Calculated properties

With PBE+D3(BJ), we obtain for a neutral P vacancy in cristobalite-type BPO4 (I-4) (48-atom cell) a total magnetic moment per cell of 5 μB and a largest on-site spin moment of 0.944 μB.